First-principles data

Within r2SCAN+rVV10, Ba₃As [C2/m] is found to have a magnetic moment of 0.25 μB/atom.

NaAlTe₂ [P1̄] was studied in DFT-r2SCAN, where its magnetic moment equals 0.00 μB/atom.

ordered CuGa₀.₅Al₁.₅ [P4̄m2] was studied in DFT-r2SCAN, where its magnetic moment equals 0.00 μB/atom.

Fe₅Ga₁₀Ge [P2/m] was studied in DFT-r2SCAN, where its theoretical bandgap equals 0.34 eV.

Al2S3 [Pnma] was studied in DFT-r2SCAN, where its G equals 27 GPa and its Young's modulus E equals 68 GPa.

Cs2S [P-3m1] was studied in MPB, on r2SCAN with the gap of HSE06, where its shortest wavelength with anomalous dispersion in a waveguide equals 946 nm.

Within HSE06+D3, zinc-blende AlP [F-43m] is found to have a theoretical smallest valence-to-conduction band separation at the same k-point of 4.45 eV, a crystal density of 2.42 g/cm3 and an energy above the convex hull of competing phases of -483 meV/atom. Experiment gives AlP (F-43m) a smallest direct gap of 3.63 eV (zincblende, at zone centre, extrapolated to 0 K) and a density of 2.4 g/cm³ (cubic, 300 K).

CaI₂Cl₄ [Imma] was studied in HSEsol, where its magnetic moment equals 0.00 μB/atom.